Relaxed structures from a DFT study of a Ga dangling bond (backed by three As) near the interface of Al2O3 on In0.5Ga0.5As(110)

They can include metastable forms and reference structures, such as a clean host or a free molecule. Learned potentials proposed many of the starting structures, and made any amorphous part.

A reaction's end (Al60As54FGa30H4In24O90, net moment 1 μB), relaxed in r2SCAN:
263
Lattice="11.849 0 0 0 12.4576 0 0.4713 -0.3127 30.4117" pbc="T T T"
As 1.621 4.116 0.119
As 1.589 8.225 0.166
As 7.33 8.272 0.158
As 1.596 12.423 0.307
As 7.805 4.17 0.448
Ga 3.057 6.183 0.465
Ga 9.05 1.923 0.645
Ga 8.873 6.479 0.666
Ga 8.898 10.047 0.716
Ga 2.724 2.082 0.845
Ga 2.703 10.284 0.8
As 7.7 12.297 0.783
H 8.504 12.316 2.067
In 0.184 4.114 2.333
In 0.239 8.209 2.42
In 6.02 8.193 2.442
In 6.076 4.15 2.484
In 0.122 12.336 2.487
As 10.454 2.016 2.63
As 4.418 2.097 2.602
As 4.393 6.146 2.558
As 10.406 6.189 2.555
As 4.365 10.235 2.595
As 10.402 10.223 2.633
In 5.804 12.376 2.667
Ga 8.959 1.977 4.638
As 1.65 4.081 4.553
As 7.617 4.062 4.607
Ga 3.083 6.115 4.635
Ga 8.989 6.143 4.622
As 1.7 8.18 4.597
As 7.586 8.197 4.568
Ga 8.944 10.271 4.642
As 1.686 12.355 4.61
As 7.557 12.36 4.644
Ga 3.016 2.014 4.67
Ga 3.027 10.266 4.681
In 11.911 4.034 6.645
In 11.907 8.182 6.637
As 4.385 1.969 6.732
As 10.318 1.952 6.703
In 6.012 4.03 6.697
As 4.409 6.097 6.706
As 10.313 6.108 6.705
In 6.005 8.173 6.672
As 4.412 10.257 6.718
As 10.317 10.268 6.688
In 11.921 12.343 6.678
In 5.987 12.351 6.743
Ga 3.01 6.087 8.742
As 1.644 8.165 8.722
Ga 8.948 10.252 8.748
Ga 8.969 1.938 8.793
Ga 2.998 1.953 8.796
As 1.629 4.021 8.758
As 7.59 3.999 8.792
Ga 8.943 6.081 8.781
As 7.595 8.166 8.761
Ga 3.014 10.237 8.761
As 1.653 12.319 8.77
As 7.592 12.329 8.8
As 4.402 6.055 10.777
In 5.985 8.134 10.838
In 11.873 8.145 10.785
As 4.405 10.22 10.804
As 10.29 10.24 10.81
As 4.359 1.922 10.872
As 10.293 1.917 10.891
In 5.983 3.972 10.873
In 11.901 3.984 10.869
As 10.286 6.056 10.866
In 5.967 12.324 10.858
In 11.911 12.312 10.858
Ga 3.055 6.05 12.825
As 1.67 8.107 12.811
Ga 8.84 10.246 12.814
As 1.688 3.985 12.931
Ga 8.875 6.016 12.92
As 7.546 8.123 12.946
Ga 3.047 10.173 12.855
As 1.702 12.262 12.921
Ga 3.041 1.911 12.983
Ga 8.918 1.913 12.992
As 7.503 3.962 13.013
As 7.495 12.319 12.975
In 11.779 8.07 14.746
As 10.262 10.158 14.774
As 10.286 5.957 14.946
As 4.326 6.069 14.934
In 11.809 12.259 14.867
As 10.364 1.919 15.044
In 11.988 3.959 15.043
As 4.367 10.158 14.959
As 4.387 1.929 15.125
In 5.982 8.083 15.07
In 5.973 4.011 15.185
In 5.973 12.263 15.15
Ga 2.573 6.348 16.637
Ga 2.519 10 16.555
Ga 8.968 10.029 16.844
As 7.931 12.274 16.944
Ga 2.777 1.99 17.012
As 7.913 3.695 17.04
As 1.012 8.164 17.046
As 1.563 12.28 16.988
Ga 8.985 5.901 17.054
As 7.567 7.954 17.213
As 1.498 4.202 17.29
Ga 9.727 1.812 17.504
H 7.082 12.111 18.177
O 3.547 6.664 18.254
F 3.401 9.438 18.285
O 10.359 10.029 18.271
H 7.16 3.838 18.35
O 11.028 2.869 18.548
O 3.41 1.479 18.905
O 9.984 5.527 18.891
O 10.474 0.545 19.076
O 4.984 4.119 19.134
Al 11.414 4.509 19.198
Al 11.038 11.392 19.17
Al 2.156 0.149 19.34
Al 3.828 5.387 19.405
Al 3.88 8.032 19.358
O 5.328 9.098 19.645
Al 7.096 8.496 19.666
Al 9.793 9.152 19.729
O 8.1 9.941 19.686
O 0.83 11.192 19.762
O 8.819 7.712 19.881
Al 11.239 1.867 20.043
Al 4.026 2.747 19.984
O 6.312 11.662 20.066
O 2.8 4.163 20.235
O 3.267 11.295 20.246
O 1.158 1.361 20.331
Al 9.014 6.07 20.271
O 5.962 2.349 20.428
Al 6.256 4.074 20.382
O 0.692 5.709 20.419
O 4.581 6.656 20.411
O 2.305 8.358 20.357
Al 4.94 10.653 20.39
O 7.363 5.438 20.526
Al 1.945 10.102 20.533
O 11.323 8.582 20.674
Al 6.352 0.738 20.829
O 10.96 3.637 20.824
O 10.122 10.796 20.762
Al 8.179 11.237 20.808
Al 0.819 7.421 20.897
O 8.093 0.574 21.13
O 6.795 7.981 21.447
Al 1.684 4.645 21.517
Al 5.918 6.409 21.57
O 10.713 1.214 21.729
O 3.584 2.198 21.683
Al 1.905 1.812 21.85
O 5.425 4.587 21.884
O 9.834 5.978 21.901
Al 11.231 9.995 21.976
O 5.26 0.447 22.116
O 5.034 10.229 22.148
O 1.238 10.011 22.163
Al 9.055 1.452 22.264
Al 10.213 4.253 22.296
O 7.798 10.535 22.424
O 1.18 3.233 22.561
O 8.761 3.179 22.647
Al 6.508 9.284 22.586
O 2.641 5.488 22.728
O 0.587 7.104 22.714
O 1.457 0.53 23.012
Al 4.838 2.014 23.025
Al 10.649 7.196 23.018
Al 11.511 0.452 23.102
O 5.184 6.666 23.15
O 10.451 8.925 23.179
Al 4.346 5.083 23.339
O 11.064 11.276 23.314
Al 4.782 11.638 23.282
O 8.966 0.478 23.742
Al 1.991 9.708 23.733
O 11.156 4.425 23.762
O 6.468 2.003 23.914
Al 1.981 6.665 23.929
O 2.906 8.224 23.856
Al 7.98 11.431 23.988
Al 7.612 3.337 24.141
O 4.298 3.467 24.058
O 4.113 0.776 24.192
O 6.165 8.773 24.215
O 3.241 10.926 24.169
O 6.281 11.725 24.225
Al 0.496 3.038 24.342
O 11.213 1.596 24.405
Al 4.547 7.697 24.419
Al 2.376 0.61 24.541
O 10.156 6.763 24.648
Al 10.735 10.068 24.608
O 6.933 4.795 24.668
O 3.63 6.066 24.925
O 0.719 9.721 24.926
O 2.093 2.284 24.997
O 8.878 10.297 24.974
Al 6.021 0.704 25.306
Al 9.533 1.32 25.258
Al 11.263 5.38 25.297
O 8.841 2.958 25.375
O 0.934 6.44 25.411
Al 3.722 2.85 25.606
O 12.12 3.883 25.902
Al 6.573 8.549 25.931
O 7.742 0.502 25.983
Al 3.349 11.058 26.006
O 2.083 -0.165 26.083
O 7.546 7.052 26.091
O 4.837 8.221 26.148
Al 9.297 7.074 26.179
Al 6.872 5.356 26.302
O 4.952 11.515 26.341
O 5.038 1.852 26.365
O 10.789 10.354 26.38
Al 3.804 5.658 26.66
O 3.015 4.038 26.77
O 10.216 5.686 26.785
Al 0.669 9.985 26.783
Al 9.004 10.136 26.804
O 10.107 1.456 26.908
O 2.537 9.745 26.852
O 7.154 9.862 26.953
O 5.396 5.481 27.098
Al 9.007 3.095 27.179
Al 1.204 6.863 27.163
Al 1.349 3.709 27.308
O 9.468 8.41 27.309
O 7.755 4.356 27.497
O 2.921 7.005 27.452
Al 3.757 8.605 27.543
O 12.162 8.317 27.595
Al 5.778 10.777 27.725
Al 7.944 0.381 27.75
O 0.964 2.001 27.84
Al 1.78 0.348 27.867
O 0.761 5.324 27.977
O 0.508 11.488 27.974
O 9.098 11.505 27.994
Al 4.982 1.259 28.114
O 6.305 -0.076 28.326
O 3.416 0.599 28.29
Al 11.108 1.891 28.271
O 8.05 2.036 28.284
O 10.424 3.544 28.342
Al 10.876 5.247 28.376
O 4.754 9.625 28.511
Al 10.685 8.286 28.644
Al 10.74 11.512 28.811
Al 6.961 3.371 28.864
O 5.438 2.629 29.044
O 10.517 6.64 29.374
O 10.708 0.738 29.523
O 10.588 9.843 29.51
H 4.598 5.884 29.73
